Computed values

## MgHf2Sn (P4/mmm)
PBEsol results
phonon-limited resistivity at 300 K: 25 μΩ cm

## Ba$_{2}$SeS$_{2}$ (C2/m)
r2SCAN results
mean electron effective mass: 0.43 m_e

## Y$_{3}$CuZn$_{2}$ (P$\bar{3}$m1)
LDA results
density of states within about 0.2 eV of the Fermi level: 1.062 states/eV per atom

## SrLi2Te2 (I4/mmm)
r2SCAN results
remark: doubtful
mean electron effective mass: 0.36 m_e

## NbMoAl$_{6}$ (P4/mmm)
LDA results
density of states within about 0.2 eV of the Fermi level: 0.511 states/eV per atom

## TaV$_{3}$WRu (Imm2)
PET-OMat-S (machine-learned potential) results
transverse speed of sound in a polycrystal: 2.658 km/s
elastic Debye temperature: 362.1 K

## rubidium aluminate (I$\bar{4}$2d)
PBEsol results
hole mass (harmonic mean over directions): 1.804 m_e
shear modulus (Hill average): 30.61 GPa
Young's modulus (Hill average): 80.59 GPa
elastic constant C11: 155.1 GPa
elastic constant C12: 22.19 GPa

## Li$_{2}$WOF$_{5}$ (Cm)
r2SCAN results
density: 5.403 g/cm³
mean distance to the nearest neighbour: 1.918 Å
lattice constant a: 4.904 Å
lattice constant b: 8.541 Å
lattice constant c: 4.531 Å
β of the conventional cell: 90.59 °

## MgMnNi₄Au₂N₂ (I4/mmm), -3% equibiaxial strain in (100), other strain components zero
MACE-MPA-0 (machine-learned potential) results
remark: not the ground state
lowest optical phonon at the zone centre (negative if imaginary): 57.99 cm⁻¹

## Gd$_{3}$PdRh$_{5}$In$_{3}$ (Imm2)
PET-OMat-S (machine-learned potential) results
formation energy: -0.7 eV/atom

## ordered chalcopyrite zinc tin phosphide
LDA results
volume: 22 Å³/atom

## Na2MgZrSe4 (P2/m)
DSH results
theoretical smallest direct gap: 1.926 eV

## Cu$_{2}$CdSiSe$_{2}$Te$_{2}$ (C2)
SevenNet-0+D3(BJ) (machine-learned potential) results
formation energy: -0.2 eV/atom

## half-Heusler TiPdSn
HSE06 results
remark: without LO-TO splitting
highest zone-center phonon frequency: 223 cm-1

## ZrSn$_{3}$Se$_{8}$ (P2/m)
LDA results
formation energy: -0.5 eV/atom

## Pb2In2STe4 (P-3m1)
rVV10 results
elastic constant C33: 41.09 GPa
elastic constant C44: 4.12 GPa
Poisson's ratio (Hill average): 0.425